According to rev-vdW-DF2, the surface reaction RuCl₂(CO)₃(ads) + Al(ads) → RuCl(CO)₃(ads) + AlCl(ads) on Al/Ru-terminated RuAl(110) has a transition-state Ru–Cl bond length for the bond being broken of 2.67 Å, a transition-state Cl–Al distance for the bond being formed of 2.85 Å, a TS imaginary mode frequency with a frozen slab (absolute value) of 80 cm-1, a net Bader charge on the adsorbate in the activated complex of -1.26 e and a ZPE difference between transition state and initial state of -0.01 eV.